Simulation summary

- IGZO, O recoil, layered, Ga/Zn-ordered structure, axes b < a < c, bonded to 2 Ga and 2 Zn, 182-atom cell at 0 K, kicked about 3° off [-100], 58° from pointing at a bonded neighbour, on a line that passes 0.5 Å from the Ga atom 3.9 Å ahead, one trajectory after a recoil of 24.8 eV: r2SCAN molecular dynamics (remark: may be off, as a trajectory didn't conserve energy well) minimum In–In distance reached in the cell 3.00 Å, minimum In–O distance reached in the cell 1.87 Å, minimum In–Zn distance reached in the cell 2.84 Å, minimum O–O distance reached in the cell 1.83 Å, minimum O–Zn distance reached in the cell 1.67 Å, minimum Zn–Zn distance reached in the cell 2.68 Å